Calculations on MoN4Zn3 in #25 with hybrid DFT (HSE06) yield a calculated Eg^dir of 2.02 eV and a mass density of 5.75 g/cc.

With hybrid DFT (HSE06), we obtain for SrPb2(BO3)2 in P-3 a calculated Eg^dir of 4.51 eV and a calculated band gap in the presence of spin-orbit coupling of 4.30 eV.